- an adlayer of Me-amd on Al/Ni-terminated NiAl(110), 1.64 nm² cell, Me-amd: N,N'-dimethylacetamidinate: RPBE//rev-vdW-DF2 (remark: not checked against measurements; the surface itself rearranges; at best metastable in rev-vdW-DF2; a forced packing, past saturation) adlayer energy of formation normalized per adsorbate, 4.9 adsorbates per nm², reference gases CH4, NH3 and H2 7.64 eV
- m-ZrO2, silicon-for-zirconium substitution (Si_Zr), net magnetization 1 μB (q = +1), 0 μB (q = 0), metastable geometry for q = +1: DD-r²SCAN (remark: from an extrapolated curve; such values missed their lab check) E_rel (q = +1, from the q = 0 geometry) 1.25 eV, Huang–Rhys S of the final charge state +1 after a vertical transition at the geometry of charge state 0 30